DFT results

Within HSE06, substitutional potassium on the germanium site in argutite (GeO<sub>2</sub>) is found to have a shortest K–O bond length, q = +2 of 2.23 Å, a displacement of K from the lattice site in charge state +2 of 0.86 Å, a shortest K–O bond length, q = -1 of 2.16 Å, a displacement of K from the lattice site in charge state -1 of 0.48 Å, a shortest K–O bond length, q = -2 of 2.12 Å and a displacement of K from the lattice site in charge state -2 of 0.43 Å.